Simulation summary

Compound; System; Functional; Remark; Result
amorphous mixed oxide of indium, gallium and zinc in the atomic proportions 4:2:3; "14 O atoms (those within 4 Å of the defect) at an O vacancy holding two H (charge 0; as two H on metals; the missing O was bonded to 2 In and 2 Ga; nearest metals Ga at 1.7 Å, Ga at 2.2 Å, In at 2.4 Å, In at 2.4 Å and Zn at 3.6 Å)"; r2SCAN; "not checked against measurements; a learned potential made the glass"; mean O 1s binding energy shift in the initial-state approximation, relative to the same atoms without the defect 0.07 eV
a free-standing (111) film of 5 cation layers cut from polar orthorhombic (Pca21) HfO2; polar axis c, with 1 NH3 taken up on each face per 45 Å² cell; r²SCAN+rVV10; not checked against measurements; "average metal–oxygen bond distance for O bonded to 4 cations at the positively poled surface 2.17 Å; ⟨q_Bader⟩ of O_4c at the positive polar surface -1.35 e"